First-principles data

V_O in TiN(111)/o-Hf₀.₅Zr₀.₅O₂/TiN(111) with 5.6 excess O/nm², 1.5 Å from the electrode's outer plane at interface 1, at a site bonded to 2 Hf + 3 Ti, 6.3×10¹³ per cm² by r2SCAN meta-GGA (remark: one site in one model; the defect moves or rebonds away from this site) => number of Bader electrons that the electrode gains from the defect 1.43, shortest distance across the vacancy, Ti-Ti 2.85 Å
C interstitial in a stack of monoclinic ZrO₂(010) between two TiN(001) electrodes with 5.5 more O per nm², 1.3 Å from the electrode's outer plane at interface 1, 9.2×10¹³ per cm² by LAK (remark: one site in one model) => number of Bader electrons that the electrode gains from the defect 1.68, Bader charge of the C atom 2.11 e
interstitial H in a Ti₃AlC(001)/a-HfO₂/Ti₃AlC(001) stack, 9.2 Å from the electrode's outer plane at interface 1, in the amorphous HfO2, 7.2×10¹³ per cm² by r2SCAN meta-GGA (remark: one site in one model) => number of Bader electrons that the electrode gains from the defect -0.11, Bader charge of the H atom -0.59 e, length of the H atom's shortest bond, to Hf 2.02 Å
Si_Hf in W(001)/o-Hf₀.₅Zr₀.₅O₂/W(001), 1.0 Å from the electrode's outer plane at interface 1, at a site bonded to 6 O, 7.5×10¹³ per cm² by HSE06 hybrid DFT (remark: one site in one model; the defect moves or rebonds away from this site) => number of Bader electrons that the electrode gains from the defect -2.03, Bader charge of the Si atom -0.70 e
interstitial O in a stack of monoclinic HfO2(010) between W(110) electrodes with 5.6 more O per nm², 1.3 Å from the electrode's outer plane at interface 2, 9.4×10¹³ per cm² by HSE06 hybrid DFT (remark: one site in one model) => number of Bader electrons that the electrode gains from the defect -1.09, Bader charge of the O atom -1.29 e
O_i in an Pt(111)/a-HfO₂/Pt(111) stack, 9.3 Å from the electrode's outer plane at interface 2, in the amorphous HfO2, 9.9×10¹³ per cm² by LAK (remark: one site in one model; the defect moves or rebonds away from this site; includes another atom's leaving its site; run without spin) => number of Bader electrons that the electrode gains from the defect -0.92, Bader charge of the O atom -1.38 e
Nb_Si substitution in the Mo(110)/amorphous SiO₂/Mo(110) sandwich containing 1.8 extra O per nm², 2.6 Å from the electrode's outer plane at interface 1, at a site bonded to 4 O, 8.9×10¹³ per cm² by r2SCAN meta-GGA (remark: one site in one model) => number of Bader electrons that the electrode gains from the defect -0.24, length of the Nb atom's shortest bond, to O 1.97 Å, Bader charge of the Nb atom 2.10 e
N_i in an Mo(110)/a-Al₂O₃/Mo(110) stack, 1.3 Å from the electrode's outer plane at interface 1, 8.9×10¹³ per cm² by r2SCAN meta-GGA (remark: one site in one model) => number of Bader electrons that the electrode gains from the defect -1.02, length of the N atom's shortest bond, to Al 1.93 Å, Bader charge of the N atom -1.96 e
an O vacancy in a stack of amorphous SiO2 between Pt(111) electrodes, 1.7 Å from the electrode's outer plane at interface 2, at a site bonded to 2 Pt + 1 Si, 9.9×10¹³ per cm² by LAK (remark: one site in one model; run without spin) => number of Bader electrons that the electrode gains from the defect 1.05
interstitial N in a TiN(001)/a-HfO₂/TiN(001) stack, 2.2 Å from the electrode's outer plane at interface 1, 8.6×10¹³ per cm² by HSE06 hybrid DFT (remark: one site in one model; the defect moves or rebonds away from this site) => number of Bader electrons that the electrode gains from the defect -1.33, Bader charge of the N atom -1.78 e
V_O defect in a stack of a-Al₂O₃ sandwiched between W(110) electrodes, 7.2 Å from the electrode's outer plane at interface 1, in the amorphous Al2O3, at a site bonded to 3 Al, 8.8×10¹³ per cm² by HSE06 hybrid DFT (remark: one site in one model; unstable Bader basins) => number of Bader electrons that the electrode gains from the defect 0.02
V_O in TaN(001)/a-SiO₂/TaN(001) with 4.0 additional O/nm², 2.0 Å from the electrode's outer plane at interface 2, at a site bonded to 1 Si + 1 Ta, 8.0×10¹³ per cm² by LAK (remark: one site in one model) => number of Bader electrons that the electrode gains from the defect 0.26
N substituting for O in a stack of amorphous Ta₂O₅ sandwiched between TiN(001) electrodes, with 5.2 nm⁻² of excess O, 2.0 Å from the electrode's outer plane at interface 1, at a site bonded to 1 Ta + 1 Ti, 8.6×10¹³ per cm² by r2SCAN meta-GGA (remark: one site in one model) => number of Bader electrons that the electrode gains from the defect -0.20, length of the N atom's shortest bond, to Ti 1.77 Å, Bader charge of the N atom -1.30 e
H replacing O in the TaC(001)/m-HfO₂(001)/TaC(001) MIM stack, 1.9 Å from the electrode's outer plane at interface 1, at a site bonded to 2 Hf + 1 Ta, 7.5×10¹³ per cm² by LAK (remark: one site in one model; includes another atom's leaving its site) => number of Bader electrons that the electrode gains from the defect 0.45, Bader charge of the H atom -0.65 e
an O vacancy in a stack of amorphous HfO2 and amorphous SiO2 between TiN(001) electrodes with 1.7 more O per nm², 2.1 Å from the electrode's outer plane at interface 1 (with the amorphous HfO2), at a site bonded to 2 Hf + 1 Ti, 8.6×10¹³ per cm² by r2SCAN meta-GGA (remark: one site in one model; the defect moves or rebonds away from this site) => number of Bader electrons that the electrode gains from the defect 1.19, shortest distance across the vacancy, Ti-Hf 3.08 Å
O_i in an Pt(111)/a-Al₂O₃/Pt(111) stack, 1.2 Å from the electrode's outer plane at interface 1, 9.9×10¹³ per cm² by LAK (remark: one site in one model; run without spin) => number of Bader electrons that the electrode gains from the defect -1.06, Bader charge of the O atom -1.13 e